Simulation summary

DFT-r2SCAN run on Pd12Cu6Ge (R-3) finished: states at the Fermi level = 0.62 per eV per atom
DFT-r2SCAN run on TmMnGe (Pnma) finished: states at the Fermi level = 0.56 per eV per atom
DFT-r2SCAN run on NbB (Pnma) finished: states at the Fermi level = 0.20 per eV per atom
DFT-r2SCAN run on Mg3Ru2Ga3 (P-62m) finished: states at the Fermi level = 0.50 per eV per atom
DFT-r2SCAN run on Zr2Cr3Si4 (P2_1/c) finished: states at the Fermi level = 0.32 per eV per atom
r²SCAN+rVV10 run on ZnSnSb2 (P-4m2) finished: states at the Fermi level = 0.020 per eV per atom
r²SCAN+rVV10 run on CaIn2Bi3 (C2/c) finished: states at the Fermi level = 0.44 per eV per atom
DFT-r2SCAN run on LaPd2Au3 (Imm2) finished: states at the Fermi level = 0.17 per eV per atom